DFT results

| compound | case | theory | remark | result |
|---|---|---|---|---|
| Ga_Si defect near the interface of SiO₂ with the polar faces of Al₀.₂₅Ga₀.₇₅N | 6.0 Å into amorphous SiO₂ from interface 1 (metal-polar Al₀.₂₅Ga₀.₇₅N(0001)/SiO₂), site bonded to 4 O | hybrid DFT (HSE06) | one site in one model; involves a charge at which the stack's own anions bond to each other; this method missed its lab check | (+1/0) charge transition level above the VBM of Al₀.₂₅Ga₀.₇₅N 0.29 eV; thermodynamic transition level (+1/0), energy below the conduction band edge of Al₀.₂₅Ga₀.₇₅N 3.43 eV; ε(+1/0) − E_VBM, a-SiO₂ 1.31 eV; separation between the amorphous SiO₂ conduction-band edge and the +1/0 trap level, EC − Et 6.16 eV |
| interstitial H near the interface of Al2O3 on Al0.25Ga0.75N(0001) | 4.6 Å into the amorphous Al2O3 from interface 2, the N face, (000-1), of Al0.25Ga0.75N against Al2O3, bonded to 1 O at charge +1, bonded to 1 Al at charge -1 | TASK | one site in one model; its depth differs with its charge; the same calculation in HSE06 missed its lab check | (+1/-1) charge transition level above the VBM of Al₀.₂₅Ga₀.₇₅N 2.62 eV |
| interstitial H near the interface of Si₃N₄ with Al₀.₂₅Ga₀.₇₅N of either polarity | in Si₃N₄ (amorphous), d = 5.7 Å from interface 2 with Al₀.₂₅Ga₀.₇₅N(000-1), N face, bonded to 1 N and to 1 Si in charge states +1 and -1, respectively | HISS | one site in one model; the defect moves or rebonds away from this site; its depth differs with its charge; the same calculation in HSE06 missed its lab check | (+1/-1) charge transition level above the VBM of Al₀.₂₅Ga₀.₇₅N 2.95 eV |